First-principles data

Calculations on a Cl atom (bonded to Ti of the surface) of reacted SiH3Cl (split into SiH3 (on Si and Ti) and Cl (on Ti)) on bare C54-TiSi2(001) (coverage 0.64 per nm²) with PBEsol ΔSCF on r²SCAN+rVV10 geometries (remark: not checked against measurements; the thin slab distorts; the surface is metastable, as it has a lower form; other products may be lower) yield a BE(Cl 2p3/2) + Φ(adsorbate-free surface) − BE(Cl 2p3/2, Cl bonded to Si in SiH3Cl gas) of -4.35 eV. Calculations on a Cl atom (in ClH2Si; bonded to Si; accepting an H bond from O) of the adsorbed product of the step O-H* + SiH2Cl2 → O-SiH2Cl* + HCl on Ge(100)-(2×1) slab with one OH at the same end of every dimer in a row and one H at the opposite end (θ = 0.78 nm⁻²) with HSE06 ΔSCF on r²SCAN+rVV10 geometries (remark: not checked against measurements; the product may have lower forms) yield a Cl 2p3/2 BE shift (reference: Cl attached to Si in SiH2Cl2 vapor) of -1.86 eV.